Calculated properties

sodium silver gallium oxide NaAgGa2O4 (Pc), (101) surface plane / DFT-r2SCAN / surface energy γ: 1.1 J/m2
CdZn3O4 (Pmn21) / DD-r2SCANH with spin-orbit coupling / energy by which the lowest direct gap exceeds the band gap with the DD-r2SCANH functional: 0.00 eV
AsKLa2Se2 (P-3m1) / r2SCAN+rVV10 / ρ: 4.90 g/cm³ / formation energy ΔEcp relative to the most competing phases: 4 meV atom⁻¹ / cohesive energy: 4.98 eV per atom
thiogallate-type Al2CdS4 / HSEsol / heat of formation: -1.1 eV per atom
barium bismuth tantalum oxide Ba2BiTaO6 (R-3), N(O) center / the study of a defect (r2SCAN, against HSE06's band edges) / energy of formation of the defect with the Fermi energy at the gap centre, in the growth limit that favours it: 2.40 eV
manganese tin oxide Mn6SnO8 (Fm-3m) / DFT-HSE06 / maximum on-site magnetic moment: 4.29 Bohr magnetons / net magnetization: 0.00 T / energy gain of the FM state over the most stable alternative spin configuration: -68 meV per magnetic atom
aluminum chromium oxide Al6CrO12 (R-3), (0001) surface plane / r2SCAN+rVV10 / semilocal IP: 7.68 eV / semilocal EA: 6.54 eV
zinc tungsten nitride ZnWN2 (P63/mmc), (0001) surface plane / DFT-r2SCAN / VBM depth below vacuum: 4.4 eV
B2O6S(010) surface (P21/c) / r2SCAN+rVV10 / surface energy γ: 0.3 J/m2
Co5Ge (C2/m), (001) surface, slab: large / DFT-r2SCAN / r²SCAN ΔE_ads(F): -0.08 eV
intermetallic Co2Ni3(111) surface (P4132), slab: large / DFT-r2SCAN / E_ads of H2O (r2SCAN): -0.65 eV / E_ads of NH3 (r2SCAN): -1.05 eV / adsorption energy of H2O relative to that of NH3 at the r²SCAN level: 0.40 eV
strontium niobium oxide Sr7Nb2O12 (R32), (01-12) surface plane / DFT-r2SCAN (remark: on (01−12), with the saddle 0.08 eV below the gas) / kinetic barrier to dissociative adsorption of H2 gas with the r2SCAN meta-GGA: 0 eV
ScBe2 (Fd-3m) / DFT-r2SCAN / heat of formation: -0.1 eV per atom
barium copper scandium telluride BaCuScTe3 (Cmcm) / r2SCAN+rVV10 / ρ: 6.00 g/cm³ / formation energy ΔEcp relative to the most competing phases: -27 meV atom⁻¹ / cohesive energy: 4.36 eV per atom
intermetallic MgRhCuSn (F-43m) / DFT-r2SCAN / shear modulus: 38 GPa / E-modulus: 103 GPa
hafnium zirconium germanide HfZrGe (P4/mbm) / DFT-r2SCAN / heat of formation: -0.8 eV per atom
titanium telluride TiTe3 (P21/m), (10-2) surface plane / vdW-DF-cx / surface energy γ: 0.3 J/m2
cesium lead titanium oxide Cs2PbTiO4 (R-3m) / DFT-r2SCAN / V/N: 24 Å3/atom
Th2MoN3 (Immm), (015) surface / DFT-r2SCAN / work function φ: 2.3 eV
Ba6Al2Te3O18 (Immm), ion: Cu, by: interstitial, directions: 1 / r2SCAN (on a learned potential's structures, which DFT didn't relax again where its forces were small, with any size correction from that potential's own relaxations) / copper interstitial migration energy along the most favorable pathway: 3.55 eV
intermetallic Pd2CuAg(0001) surface (R-3m) / r2SCAN+rVV10 / surface energy γ: 1.6 J/m2
Ba8BiO64Se8V15 (Pm) / DFT-r2SCAN / V/N: 14 Å3/atom
copper vanadium fluoride CuVF6 (P-1) / DFT-HSE06 / calculated lowest direct bandgap: 3.41 eV
zinc rhodium selenide Zn3RhSe4 (P-43m) / DFT-r2SCAN / V/N: 23 Å3/atom
cobalt nickel antimonide CoNiSb (F-43m) / DFT-r2SCAN / total magnetic moment per atom: 0.0 μB/atom
double perovskite Ba2O6SbY / DFT-r2SCAN / total magnetic moment per atom: 0.0 μB/atom
NbO-type MoN(310) surface / DFT-r2SCAN / work function φ: 4.0 eV [measured: MoN (phase not stated): work function = 5.33 eV (capacitor top electrode material)]
intermetallic Rh6Pt3Sn (R-3m) / DFT-r2SCAN / shear modulus: 94 GPa / E-modulus: 250 GPa
AgNa3S4Se4Y4 (Cm) / DFT-r2SCAN / shear modulus: 27 GPa / E-modulus: 68 GPa
F5K2OSb (Cm) / DFT-HSE06 / calculated band gap Eg: 5.0 eV
calcium thorium carbide Ca11ThC24 (C2/m) / r2SCANh / heat of formation: -0.1 eV per atom
SiAs2Se4 (P42/m) / r2SCAN+rVV10 / B0: 16 GPa